Simulation summary

When Ba$_{3}$Zn$_{4}$Ga$_{2}$ in C2/m, no. 12 is calculated with r2SCAN+D3(BJ)+SOC, the DOS within ~0.4 eV of E$_{F}$ is 0.795 states/eV per atom. When a neutral Co monovacancy in CaCo$_{2}$As$_{2}$ in I4/mmm, no. 139 (25-atom supercell) is calculated with PBEsol, the DOS within ~0.4 eV of E$_{F}$ is 0.693 states/eV per atom, the spin polarization near the Fermi level is 5.21 %, the total spin moment m$_{s}$ of the cell is 4.364 μ_B and the largest single-site spin moment (m$_{max}$) is 0.646 μ_B.